Computed values

| Crystal | Space group | Theory | Remark | Mixing enthalpy with respect to P4/mmm BaPd2As2 and P4/mmm BaPd2Bi2 [meV atom⁻¹] |
|---|---|---|---|---|
| BaPd2BiAs | P4mm | rVV10 | doubtful: it includes the strain energy of another functional's geometry | -4.864 |